{"formula": "Ta6VOs", "sg": "I4/mmm", "xc": "r²SCAN", "calculated Eg (with SOC) [eV]": 0.00}
{"formula": "Ni2RhSb", "sg": "C2/m", "xc": "r²SCAN", "calculated Eg (with SOC) [eV]": 0.00}
{"formula": "InYbCs2I6", "sg": "Fm-3m", "xc": "r2SCAN+rVV10", "calculated Eg (with SOC) [eV]": 0.00}
{"formula": "SnZn2Y", "sg": "P4/mmm", "xc": "r²SCAN", "calculated Eg (with SOC) [eV]": 0.00}
{"formula": "PtNiO4", "sg": "I41md", "xc": "r2SCAN+U", "calculated Eg (with SOC) [eV]": 0.00}
{"formula": "AuNp2Sb4", "sg": "P-4m2", "xc": "r2SCAN+rVV10", "calculated Eg (with SOC) [eV]": 0.00}
{"formula": "BiAuSe", "sg": "P3m1", "xc": "HSE", "calculated Eg (with SOC) [eV]": 0.00}
{"formula": "TiScSb", "sg": "I4/mmm", "xc": "r²SCAN", "calculated Eg (with SOC) [eV]": 0.00}
{"formula": "AlZn3Ta2", "sg": "P63/mmc", "xc": "r²SCAN", "calculated Eg (with SOC) [eV]": 0.00}
{"formula": "WVNb14", "sg": "P4/mmm", "xc": "r²SCAN", "calculated Eg (with SOC) [eV]": 0.00}
{"formula": "InAu2Sb", "sg": "P-6m2", "xc": "HSE", "calculated Eg (with SOC) [eV]": 0.00}
{"formula": "LaMgIrSi2", "sg": "I-4m2", "xc": "r²SCAN", "calculated Eg (with SOC) [eV]": 0.00}
{"formula": "InZr2Hf3", "sg": "Cmmm", "xc": "r²SCAN", "calculated Eg (with SOC) [eV]": 0.00}
{"formula": "IrRuCaAs2", "sg": "I-4m2", "xc": "r²SCAN", "calculated Eg (with SOC) [eV]": 0.00}
{"formula": "Y4AsTe2S", "sg": "P2/m", "xc": "r2SCAN+rVV10", "calculated Eg (with SOC) [eV]": 0.00}
{"formula": "YPdSb", "sg": "P63mc", "xc": "HSE", "calculated Eg (with SOC) [eV]": 0.00}
{"formula": "Bi6Ba6O17", "sg": "Immm", "xc": "HSE", "calculated Eg (with SOC) [eV]": 0.00}
{"formula": "LaI", "sg": "P63/mmc", "xc": "HSE", "calculated Eg (with SOC) [eV]": 0.00}
{"formula": "Ir2Ni", "sg": "Cm", "xc": "r²SCAN", "calculated Eg (with SOC) [eV]": 0.00}
{"formula": "K4CaNp3O12", "sg": "Im-3m", "xc": "r²SCAN", "calculated Eg (with SOC) [eV]": 1.20}
{"formula": "La4SbAs2P", "sg": "P2/m", "xc": "HSE", "calculated Eg (with SOC) [eV]": 0.00}
{"formula": "EuI2F", "sg": "P63/mmc", "xc": "r2SCAN+rVV10", "calculated Eg (with SOC) [eV]": 0.00}
{"formula": "IrMn5", "sg": "Cmmm", "xc": "r²SCAN", "calculated Eg (with SOC) [eV]": 0.00}
{"formula": "Al8SbAs7", "sg": "F-43m", "xc": "HSE", "calculated Eg (with SOC) [eV]": 1.51}